orthorhombic InGa3As2Sb2 in Amm2, #38 by HSE06 => calculated bandgap 0.17 eV